According to DFT (r2SCAN), the (10-10) surface of Ti2Ni3Si (P63/mmc) has a work function of 4.1 eV.
In the lab, TiSi2 (Fddd) shows a work function of 3.95 eV. According to DFT-PBEsol, the (10-11) surface of C40 TiSi2 (P6222) has a work function of 4.6 eV.
At the r2SCAN+rVV10 level, ordered Hf2In2.5Al0.5 (1 3 0) (P4/m) shows a work function of 4.2 eV.
At the DFT-PBEsol level, InZr3N2 (10-12) (P6_3/mmc) shows a work function of 3.3 eV.
According to r2SCAN+rVV10, LiSnTe2 (2 2 -1) (C2/c) has a work function of 4.6 eV.
At the r2SCAN+rVV10 level, the (331) surface of MgRh2Ge (Fm-3m) shows a work function of 4.2 eV.
At the DFT (r2SCAN) level, anti-CdI2-type Ti2O (01-12) (P-3m1) shows a work function of 3.6 eV.
At the r2SCAN+D4 level, the (01-11) surface of SbTe2 (P-3m1) shows a work function of 4.8 eV.
At the DFT (r2SCAN) level, PdPt4 (0 1 7) (Immm) shows a work function of 5.5 eV.
At the DFT (r2SCAN) level, Ti3TaN2 (1 0 1) (P2_1/m) shows a work function of 3.5 eV.
According to DFT-PBEsol, C15 NdIr2 (1 0 0) has a work function of 3.8 eV.
Experimentally, InSb (zinc blende, F-43m) has a work function of 4.77 eV. According to r2SCAN+rVV10, the (311) surface of rock-salt InSb (Fm-3m) has a work function of 4.6 eV.
According to r2SCAN+rVV10, BaIrAs (1 0 0) (P2_13) has a work function of 3.1 eV.
According to r2SCAN+rVV10, the (111) surface of TiTaN (P4/nmm) has a work function of 3.4 eV.
According to r2SCAN+rVV10, the (011) surface of LaNi3B (Imma) (no spin) has a work function of 3.1 eV.
At the DFT (r2SCAN) level, CaPd2Ag (1 1 2) (I4/mmm) shows a work function of 3.5 eV.
At the DFT (r2SCAN) level, La6Sn3O2 (1 0 1) (Cmmm) shows a work function of 2.8 eV.
According to DFT (r2SCAN), Nb4AlC3 MAX phase (10-10) has a work function of 3.9 eV.
According to DFT (r2SCAN), ZrRhGe (1 1 2) (Pnma) has a work function of 4.3 eV.
According to DFT (r2SCAN), ThFeAl4 (0 0 1) (Pmma) has a work function of 3.5 eV.
At the DFT (r2SCAN) level, the (01-11) surface of Rh2AlGe2 (P-3m1) shows a work function of 4.6 eV.
According to r2SCAN+rVV10, TiNbB4 (10-13) (P6/mmm) has a work function of 4.2 eV.
At the DFT (r2SCAN) level, ThFeIr2 (1 0 0) (P4/mmm) shows a work function of 2.6 eV.
At the DFT (r2SCAN) level, ordered Ta0.875Nb0.125 (1 1 4) (I4/mmm) shows a work function of 4.8 eV.
At the DFT (r2SCAN) level, the (101) surface of ZrNiGe2 (P4/nmm) shows a work function of 4.8 eV.
According to DFT (r2SCAN), Li2PrGe2 (1 0 3) (I4/mmm) has a work function of 3.5 eV.
At the DFT (r2SCAN) level, Al2Ti5N3 (01-12) (R-3m) shows a work function of 3.8 eV.
According to DFT (r2SCAN), Fe6CoSi (3 1 2) (P4/mmm) has a work function of 4.1 eV.
At the DFT (r2SCAN) level, the (0001) surface of Ti2Mn3Ge (P63/mmc) shows a work function of 4.0 eV.
According to DFT (r2SCAN), Hf3Os3GeAs2 (20-21) (P-62m) has a work function of 4.3 eV.
At the r2SCAN+rVV10 level, Zr2Nb2Pt (1 0 3) (I4/mmm) shows a work function of 3.8 eV.
According to DFT (r2SCAN), ordered Zr0.75Ti0.25N (01-18) (R-3m) has a work function of 2.2 eV.